DFT results

Fe2RhCu (space group Cmmm, no. 65); DFT-r2SCAN; ħω_p (intraband, unscreened) 5.88 eV; minimum unscreened ħω_p over polarizations 5.49 eV; −ε_1/ε_2 at 633 nm 0.19; solar energy absorption of an opaque layer 36 %; luminous transmittance T_lum for a 10 nm thin film 18 %; spectral width of the hyperbolic regime 0.00 eV
Pt7Al2Sn (space group I4/mmm, no. 139); DFT-r2SCAN; ħω_p (intraband, unscreened) 3.84 eV; minimum unscreened ħω_p over polarizations 3.23 eV; energy of the lowest-lying plasmon 17.38 eV; −ε_1/ε_2 at 633 nm 0.24; solar energy absorption of an opaque layer 36 %; luminous transmittance T_lum for a 10 nm thin film 18 %
InSb2Se (space group Cm, no. 8); r2SCAN+rVV10; ħω_p (intraband, unscreened) 2.66 eV; minimum unscreened ħω_p over polarizations 2.26 eV; energy of the lowest-lying plasmon 14.75 eV; solar energy absorption of an opaque layer 45 %; luminous transmittance T_lum for a 10 nm thin film 17 %; spectral width of the hyperbolic regime 0.00 eV
Nb4Ni2C (space group Fd-3m, no. 227); DFT-r2SCAN; ħω_p (intraband, unscreened) 1.67 eV; energy of the lowest-lying plasmon 20.69 eV; solar energy absorption of an opaque layer 42 %; luminous transmittance T_lum for a 10 nm thin film 18 %; average interband dielectric loss factor ε″ over the 800–2500 nm band 44
NbZnGaAl (space group I-4m2); DFT-r2SCAN; ħω_p (intraband, unscreened) 4.23 eV; energy of the lowest-lying plasmon 16.15 eV; solar energy absorption of an opaque layer 52 %; luminous transmittance T_lum for a 10 nm thin film 27 %; spectral width of the hyperbolic regime 0.00 eV; average interband dielectric loss factor ε″ over the 800–2500 nm band 18
Sr5Rh3 (space group P6_3/mcm, no. 193); DFT-r2SCAN; ħω_p (intraband, unscreened) 2.25 eV; minimum unscreened ħω_p over polarizations 1.52 eV; energy of the lowest-lying plasmon 5.83 eV; −ε_1/ε_2 at 633 nm 0.04; solar energy absorption of an opaque layer 47 %; luminous transmittance T_lum for a 10 nm thin film 35 %
Ag2Ru2O7 (space group Fd-3m, no. 227); DFT-r2SCAN; ħω_p (intraband, unscreened) 1.81 eV; −ε_1/ε_2 at 633 nm 0.08; solar energy absorption of an opaque layer 52 %; luminous transmittance T_lum for a 10 nm thin film 42 %; average interband dielectric loss factor ε″ over the 800–2500 nm band 25
Mn5B3 (space group I4/mcm, no. 140); DFT-r2SCAN; ħω_p (intraband, unscreened) 2.90 eV; minimum unscreened ħω_p over polarizations 2.61 eV; energy of the lowest-lying plasmon 23.62 eV; solar energy absorption of an opaque layer 41 %; luminous transmittance T_lum for a 10 nm thin film 19 %; spectral width of the hyperbolic regime 0.00 eV
PuOs2 (space group P6_3/mmc, no. 194); DFT-r2SCAN; ħω_p (intraband, unscreened) 2.90 eV; minimum unscreened ħω_p over polarizations 2.63 eV; energy of the lowest-lying plasmon 15.55 eV; −ε_1/ε_2 at 633 nm 0.03; solar energy absorption of an opaque layer 36 %; luminous transmittance T_lum for a 10 nm thin film 13 %
Rh4Zn3Ge (space group I4/mmm, no. 139); DFT-r2SCAN; ħω_p (intraband, unscreened) 5.82 eV; minimum unscreened ħω_p over polarizations 5.74 eV; energy of the lowest-lying plasmon 19.12 eV; solar energy absorption of an opaque layer 43 %; luminous transmittance T_lum for a 10 nm thin film 24 %; spectral width of the hyperbolic regime 0.00 eV
Ti4AuZnN2 (space group P-6m2, no. 187); DFT-r2SCAN; ħω_p (intraband, unscreened) 2.65 eV; minimum unscreened ħω_p over polarizations 1.74 eV; energy of the lowest-lying plasmon 14.78 eV; −ε_1/ε_2 at 633 nm 0.02; solar energy absorption of an opaque layer 42 %; luminous transmittance T_lum for a 10 nm thin film 25 %
SrPd2Bi3 (space group C2/m, no. 12); r2SCAN+rVV10; ħω_p (intraband, unscreened) 3.32 eV; minimum unscreened ħω_p over polarizations 2.38 eV; energy of the lowest-lying plasmon 12.25 eV; −ε_1/ε_2 at 633 nm 0.39; solar energy absorption of an opaque layer 37 %; luminous transmittance T_lum for a 10 nm thin film 27 %